Computed values

We ran PBE0 with 18% exact exchange on Mg63Zn8GeN48 (space group P3) (share: 18) and found that its band gap by PBE0 with 18% exact exchange is 1.18 eV.